Computed values

Ge3Si in C2/m by GFN1-xTB (tight binding) => lowest optical phonon frequency at Γ (imaginary shown as negative) 69.95 1/cm
ScGaO3 in R3c by r²SCAN => lowest optical phonon frequency at Γ (imaginary shown as negative) 174.7 1/cm
ZrPtS₄ in P2/m, ε_[001] = +2%, uniaxial by PBE+D3(BJ) => lowest optical phonon frequency at Γ (imaginary shown as negative) -121.3 1/cm
ordered Mg₀.₅Hg₀.₅Se in R3m, +1.6% biaxial strain in (0001), no Poisson relaxation by MACE-MPA-0 (machine-learned potential) => lowest optical phonon frequency at Γ (imaginary shown as negative) 39.11 1/cm
WZ GaAs, (101̄0) plane strained biaxially by -2% by GFN1-xTB (tight binding) => lowest optical phonon frequency at Γ (imaginary shown as negative) 42.30 1/cm
Ni₆CSn₂ in P6̄2m by MACE-MPA-0 (machine-learned potential) => lowest optical phonon frequency at Γ (imaginary shown as negative) -42.56 1/cm
NaCl-type NaBr, +2.4% biaxial strain in (001), no Poisson relaxation by r2SCAN+rVV10 (remark: doubtful) => lowest optical phonon frequency at Γ (imaginary shown as negative) 133.1 1/cm
ordered Cs₀.₅Na₀.₅I in P3̄m1 by PBE => lowest optical phonon frequency at Γ (imaginary shown as negative) 42.31 1/cm, mean electronic dielectric constant ε∞ 3.055, polarization-averaged long-wavelength refractive index 1.748